Computed values

## cadmium zirconate (R3c, rhombohedral)
LDA results
hole eff. mass (directional harmonic avg.): 2.259 m0

## ordered GeS0.5Se0.5 (P21/m, monoclinic), nanosheet, 3 layers
r2SCAN results
remark: doubtful
hole eff. mass (directional harmonic avg.): 0.564 m0

## K3NaTe2O8 (P-3m1)
PBEsol results
remark: doubtful
hole eff. mass (directional harmonic avg.): 2.970 m0

## BiSb3Se2Te4 (Pm, monoclinic)
r2SCAN+D3(BJ) results
hole eff. mass (directional harmonic avg.): 0.062 m0

## Na2GeS3 (Cmc21)
r2SCAN results
hole eff. mass (directional harmonic avg.): 1.361 m0

## PbSiCS (R3m, rhombohedral)
PBE+D3(BJ) results
remark: doubtful
hole eff. mass (directional harmonic avg.): 0.798 m0

## Cs2Ga2Cl3F3 (R3m)
PBE results
hole eff. mass (directional harmonic avg.): 1.661 m0

## ordered AlP0.5As0.25Sb0.25 (Cm, monoclinic)
PBE results
hole eff. mass (directional harmonic avg.): 0.255 m0
Hill shear modulus: 39.31 GPa
aggregate Young's modulus Y (VRH): 98.84 GPa
ν (Hill average): 0.257
empirically estimated Vickers hardness: 5.936 GPa

## ordered InP0.6As0.4 (I-4m2, tetragonal)
PBE+D3(BJ) results
remark: doubtful: the gap is so narrow that the bands may be inverted
hole eff. mass (directional harmonic avg.): 0.052 m0

## BiSbSe2I2 (Pmc21, orthorhombic)
PBE results
remark: doubtful
hole eff. mass (directional harmonic avg.): 0.622 m0

## AgLiCl2 (Pmmn, orthorhombic)
r2SCAN results
hole eff. mass (directional harmonic avg.): 0.983 m0

## TeSe3O12 (P-1, triclinic)
PBE+D3(BJ) results
hole eff. mass (directional harmonic avg.): 2.676 m0

## Al2PAs (R3m)
r2SCAN results
hole eff. mass (directional harmonic avg.): 0.307 m0

## GaHgScO4 (R3m, rhombohedral)
LDA results
remark: doubtful
hole eff. mass (directional harmonic avg.): 1.439 m0

## B6P5N (P31m, trigonal)
GFN1-xTB (tight binding) results
hole eff. mass (directional harmonic avg.): 0.369 m0
Hill shear modulus: 155.9 GPa
aggregate Young's modulus Y (VRH): 365.9 GPa
maximum zone-centre vibrational frequency of the computational cell: 843.0 cm⁻¹
ΔH_mix relative to BN (P63mc) and BP (P63mc): 139.8 meV per atom
ν (Hill average): 0.173

## MoSSe (Cm)
r2SCAN+D3(BJ) results
hole eff. mass (directional harmonic avg.): 0.830 m0

## TiHf2S6 (C2/m, monoclinic), nanosheet, 1 layer
PBE results
hole eff. mass (directional harmonic avg.): 0.221 m0

## corundum-type gallium oxide
r2SCAN+D3(BJ) results
hole eff. mass (directional harmonic avg.): 1.366 m0

## Sn2S3Se (Cm)
rev-vdW-DF2 results
remark: doubtful
hole eff. mass (directional harmonic avg.): 0.878 m0

## ordered ZnSe0.5Te0.5 (P3m1, trigonal)
PBEsol results
hole eff. mass (directional harmonic avg.): 0.204 m0
Hill shear modulus: 25.11 GPa
aggregate Young's modulus Y (VRH): 65.56 GPa
single-crystal elastic constant C11: 91.15 GPa
single-crystal elastic constant C12: 41.58 GPa

## Sr2TiPbO6 (P4mm)
r2SCAN results
remark: doubtful
hole eff. mass (directional harmonic avg.): 1.282 m0

## ordered In0.4Ga0.2Al0.4P (R3m, rhombohedral)
PBE results
hole eff. mass (directional harmonic avg.): 0.239 m0
Hill shear modulus: 39.79 GPa
aggregate Young's modulus Y (VRH): 100.5 GPa
single-crystal elastic constant C11: 129.6 GPa
single-crystal elastic constant C12: 43.62 GPa

## Ti2Cu2Rb2PN3 (Fmm2, orthorhombic)
PBEsol results
hole eff. mass (directional harmonic avg.): 0.998 m0

## Nb2Y5LaO14 (C2/m, monoclinic)
PBE results
hole eff. mass (directional harmonic avg.): 1.999 m0

## Si2GeO6 (C2, monoclinic)
mBJ results
remark: doubtful
hole eff. mass (directional harmonic avg.): 4.149 m0

## MgCd2ZnS3O (Pm)
PBE results
hole eff. mass (directional harmonic avg.): 0.510 m0
Hill shear modulus: 16.01 GPa
aggregate Young's modulus Y (VRH): 42.95 GPa
maximum zone-centre vibrational frequency of the computational cell: 449.3 cm⁻¹
ΔH_mix relative to MgCd2ZnO4 (Amm2) and MgCd2ZnS4 (Amm2): 41.21 meV per atom
ν (Hill average): 0.341

## ordered Cd0.2Zn0.8S (R3m, rhombohedral)
PBEsol results
hole eff. mass (directional harmonic avg.): 0.480 m0
Hill shear modulus: 29.56 GPa
aggregate Young's modulus Y (VRH): 78.26 GPa
single-crystal elastic constant C11: 119.0 GPa
single-crystal elastic constant C12: 51.91 GPa

## ordered Ba3Si0.5Ge0.5I2 (Fdd2, orthorhombic)
PBE results
remark: doubtful: the gap is so narrow that the bands may be inverted
hole eff. mass (directional harmonic avg.): 2.552 m0

## ordered WSe0.5Te1.5 (C2/m, monoclinic), nanosheet, 1 layer
rev-vdW-DF2 results
hole eff. mass (directional harmonic avg.): 0.460 m0

## ordered GaTe0.5Se0.5 (P3m1, trigonal), nanosheet, 4 layers
PBE+D3(BJ) results
hole eff. mass (directional harmonic avg.): 1.583 m0

## ordered Ga0.2Al0.8As (Imm2, orthorhombic)
RPBE results
hole eff. mass (directional harmonic avg.): 0.205 m0

## ordered In0.5Ga0.5Se (P3m1, trigonal)
r2SCAN+D3(BJ) results
hole eff. mass (directional harmonic avg.): 0.206 m0